Zr5Zn (space group P4/mmm), (110) surface, 4.5 Å film | HSE06 | theoretical band gap: 0.00 eV
Y5Zn (space group P4/mmm) | r²SCAN | theoretical band gap: 0.00 eV
W4SnS10 (space group Cm), sheet, 2 layers | r2SCAN+rVV10 (remark: doubtful: the gap is so narrow that the bands may be crossed or inverted) | theoretical band gap: 0.10 eV
RbSbF3Br(010) surface (space group P-1), 20.4 Å thick film | HSE06 | theoretical band gap: 4.88 eV
Sc2BiO(100) surface (space group P4/nmm), 10.5 Å thick film | r2SCAN+rVV10 | theoretical band gap: 0.00 eV
Ga2BP3(010) surface (space group Cm), 16.3 Å thick film | mBEEF | theoretical band gap: 0.60 eV
Ti2Ni2Zn3 (space group R-3m) | HSE06 | theoretical band gap: 0.00 eV
CsIF6 (space group R-3), (11-20) surface, 4.1 Å film | HLE16 | theoretical band gap: 4.23 eV